gaseous Mo(CH3)Br3 by ωB97M-V//ωB97X-D3(BJ) (remark: the singlet is spin-contaminated, so the true gap may be twice this) => energy of the singlet relative to the triplet 36.8 kJ/mol
gaseous NiH2 by PBE0-D3(BJ)//ωB97X-D3(BJ) (remark: a ground state's spin is unsure) => energy of the singlet relative to the triplet 11.1 kJ/mol
gaseous CrO(OH)Cl2I by ωB97M-V//ωB97X-D3(BJ) (remark: the singlet is spin-contaminated, so the true gap may be twice this; hybrids probably favor this open-shell state too much) => energy of the singlet relative to the triplet 1.9 kJ/mol
gaseous Pt(OH)2F4 by PW6B95-D3(BJ)//ωB97X-D3(BJ) (remark: the singlet is spin-contaminated, so the true gap may be twice this; strong spin-orbit coupling is left out) => energy of the singlet relative to the triplet 8.0 kJ/mol
gaseous Mo(CH3CH(CH3)O)Br3 by PW6B95-D3(BJ)//ωB97X-D3(BJ) (remark: the singlet is spin-contaminated, so the true gap may be twice this) => energy of the singlet relative to the triplet 31.0 kJ/mol
gaseous Mo(C2H5)2Cl2 by ωB97M-V//ωB97X-D3(BJ) (remark: the singlet is spin-contaminated, so the true gap may be twice this) => energy of the singlet relative to the triplet 35.8 kJ/mol
gaseous IrH(OH)Cl3 by PBE0-D3(BJ)//ωB97X-D3(BJ) (remark: strong spin-orbit coupling is left out) => energy of the singlet relative to the triplet 29.5 kJ/mol
gaseous Mo(OH)4 by r²SCAN-D4//ωB97X-D3(BJ) (remark: the singlet is spin-contaminated, so the true gap may be twice this) => energy of the singlet relative to the triplet 36.8 kJ/mol